Simulation summary

crystal; case; theory; remark; result
amorphous Na2Si2O5; reaction Si-O + H2O → Si-OH + H-O of one molecule with one Si-O bond, at one 1.57 Å bond picked for a low transition state, with the attacked Si bonded to 4 O, and the leaving O to 1 Si and 3 Na at angles of 119°, 119° and 120° to the bond; r2SCAN+rVV10; "this method missed its lab check on reaction energies; a learned potential made the glass; other bonds change too; the search is unsure in glasses with a metal; the attacked bond doesn't fully break"; product-state energy with the free molecule plus empty glass as the zero of energy (negative = more stable) -0.38 eV
bare W(110); "reaction EtOH → C2H5O* + H* (by C-H scission; EtOH = ethanol), 1.13 nm² cell"; optB88-vdW//r2SCAN+rVV10; not checked against measurements; reaction energy with the products still adsorbed and the surface annealed, referenced to the separated reactants -1.46 eV
dissociation of adsorbed CH3NHCH2 into adsorbed CH3NHCH and H on Rh(111); -; rev-vdW-DF2; not checked against measurements; energy of reaction with all species adsorbed separately -0.15 eV
bare Mo(110); "reaction F* + SiF3* → SiF4 (ligand's removal by a reducing agent's fragment; following SiF4 → SiF3* + F*; the grafted Si is bonded to three Mo of the surface), 1.12 nm² cell"; RPBE//r2SCAN+rVV10; not checked against measurements; "net reaction energy to the desorbed, separated products 0.34 eV; ΔE_rxn (adsorbed products, before desorption) 0.60 eV; desorption energy of the volatile product -0.26 eV"
a-HfO2 with a surface OH coverage of 6.7 per nm²; reaction O-H* + AlMe3 → O-AlMe2* + CH4 (AlMe3 = trimethylaluminium), 1.19 nm² cell; HSE06-D3(BJ)//r2SCAN+rVV10; "not checked against measurements; one patch of a glass that a learned potential made"; "reaction energy from the separated reactants to the adsorbed products -3.51 eV; reaction energy between isolated reactants and isolated products -3.24 eV; ΔE_des (gaseous product) 0.27 eV"
a-Si3N4 surface bearing 4.3 NH2 groups and 4.3 NH groups per nm²; "reaction N-H* + MoCl5 → N-MoCl4* + HCl at a full inhibitor layer of acetic acid (bound by AcOH + NH2* → C2H3O2* + NH3; 4.3 per nm²), 1.16 nm² cell"; rev-vdW-DF2//r2SCAN+rVV10; "not checked against measurements; its edge-sharing tetrahedra may be unusually reactive; one patch of a glass that a learned potential made; the by-product is still bonded; the slab has a lower form"; reaction energy from separated reactants to an intermediate with the byproduct still bound -0.57 eV
clean Si(001)-(2×1); "reaction BCl3(g) → BCl2* + Cl* (dissociative adsorption; the two halves go to neighbouring atoms of two dimers in one row) at whichever two nearby dimer atoms give the lowest path (bare Si and bare Si), 2.36 nm² cell"; rev-vdW-DF2//r2SCAN+rVV10; "not checked against measurements; a state with two lone dangling bonds may have a lower, spin-polarized form"; energy of the product relative to the separated reactants -1.86 eV
clean GaN(10-10); "reaction Zn(C2H5)2(g) → ZnC2H5* + C2H5* (dissociative adsorption; ZnC2H5 goes to the N atom and C2H5 to the Ga atom) at two bonded surface atoms (bare Ga and bare N), 1.32 nm² cell"; rev-vdW-DF2//r2SCAN+rVV10; not checked against measurements; energy of the product relative to the separated reactants -2.44 eV